Computed values

a free-standing (211) film of 2 cation layers cut from antipolar orthorhombic (Pbca) HfO2, indexed on a 10.0 × 5.2 × 5.0 Å cell, bare by r²SCAN+rVV10 (remark: not checked against measurements; the k-mesh can miss a band edge) -> χ (bulk CBM, two-surface average) 2.61 eV
unsupported (111) nanosheet comprising 2 cationic layers of orthorhombic Pca21-ZrO2, top and bottom surfaces each with 4 adsorbed H2O per 46 Å² cell, polar direction c by r²SCAN+rVV10 (remark: not checked against measurements; some molecules are loosely bound and turn easily; sensitive to the arrangement of H; the k-mesh can miss a band edge) -> electron affinity from the bulk CBM at the positive polar surface 1.40 eV, electron affinity (EA) based on the bulk conduction band edge, on the face with negative polarisation charge 1.70 eV